GGA-PBEsol predicts that ordered Zr0.25Ti0.75O2 in Cm (-3% biaxial strain parallel to (010)) has an a of 10.25 angstrom, a b lattice parameter of 3.932 angstrom, a cell length c of 7.420 angstrom, a crystallographic density D_x of 4.313 g/cc, a mean nearest-neighbour distance of 1.897 angstrom and a d_min(Ti–first shell) of 1.842 angstrom.